PBEsol gives a sheet of WTeSe (remark: doubtful) a VBM depth below vacuum of 4.76 eV.
PBEsol gives HfTa$_{2}$N$_{3}$ (P$\bar{3}$m1) an E$_{f}$ of -1.38 eV/atom.
PBEsol gives TiSiC$_{2}$ (P3m1) an orientationally averaged effective hole mass (harmonic average) of 0.338 m_e, a Voigt–Reuss–Hill shear modulus of 77.97 GPa, a VRH-averaged elastic modulus E of 204.4 GPa, an elastic stiffness constant C$_{11}$ of 346.1 GPa and an elastic stiffness constant C$_{12}$ of 130.9 GPa.
r2SCAN+rVV10 gives Bi (Fm-3m) a N(E) within ~0.2 eV of E$_{F}$ of 0.699 states/eV per atom and an average Fermi velocity of 13.06 10⁵ m/s.
TASK gives InGaAlP$_{3}$ (P3m1) ((0001) biaxial strain, ε = +2%) an electron effective mass m* of 0.19 m_e.
r²SCAN gives ordered Nb$_{0.5}$Ta$_{0.5}$W (P2/m) ((001) biaxial strain, ε = -0.8%) a longest W–X distance (X = first-shell neighbor) of 2.832 Å and a strain perpendicular to the (001) plane of 1.126 %.
PBE+D3(BJ) predicts that a sheet of GaS has an electron affinity χ of 3.81 eV.
PBE+D3(BJ) predicts that ordered WS$_{1.25}$Se$_{0.75}$ (P3m1) ((0001) biaxial strain, ε = -2%) has an a-axis length of 3.136 Å, a c lattice constant of 24.94 Å, a density of 8.852 g/cm^3, an average nearest-neighbor distance ⟨d$_{NN}$⟩ of 2.429 Å, a smallest first-neighbour distance of tungsten of 2.397 Å and a longest W–X distance (X = first-shell neighbor) of 2.520 Å.
MACE-MPA-0 (machine-learned potential) predicts that Ba2AlTaO6 (P4/mmm) (-1% biaxial strain in the (001) plane) has an E$_{strained}$ − E$_{unstrained}$ of 2.371 meV atom⁻¹ and a mean in-plane stress σ$_{∥}$ (positive = tensile) of -2.879 GPa.
GFN1-xTB (tight binding) predicts that CuAu-ordered Ga2AsP (P-4m2) (-3% biaxial strain in the (001) plane) has a volume per atom of 22.4 Å³ per atom.
optB88-vdW predicts that scheelite-type NaO4I (I41/a) (+1.5% biaxial strain in the (001) plane) (remark: doubtful) has an orientationally averaged effective hole mass (harmonic average) of 4.047 m_e.
rigid-ion Morse (force field) gives cubic BaTiO$_{3}$ (Pm$\bar{3}$m) (+0.5% [110] uniaxial strain) an E$_{strained}$ − E$_{unstrained}$ of 0.228 meV atom⁻¹ and a stress along the uniaxial loading direction (positive for tension) of 1.138 GPa.